Computed values

hexagonal lithium barium phosphide LiBaP (11-20) [P-6m2] (film thickness 4.4 Å) was studied in r²SCAN, where its calculated band gap equals 0.00 eV. Within WC, orthorhombic Zr2Ni2In intermetallic [Cmmm] is found to have a calculated band gap of 0.00 eV. Within GGA-PBEsol, the (100) facet of orthorhombic LiCaBi intermetallic [Pnma] (film thickness 3.8 Å) is found to have a calculated band gap of 1.00 eV. Within r²SCAN, the (110) surface of Ba2SrIn [I-4] (10.0 Å film) is found to have a calculated band gap of 0.00 eV. The (001) facet of orthorhombic Ta8Pt intermetallic [Fmmm] (film thickness 20.5 Å) was studied in r²SCAN, where its calculated band gap equals 0.00 eV. The (100) facet of tetragonal Ba2Bi intermetallic [I4/mmm] (film thickness 7.8 Å) was studied in r²SCAN, where its calculated band gap equals 0.00 eV. Within HSE, the (10-10) surface of Ti6NO [P-31c] (8.9 Å film) is found to have a calculated band gap of 0.00 eV. Within LDA, hexagonal RhAl2 intermetallic [P-62m] is found to have a calculated band gap of 0.00 eV.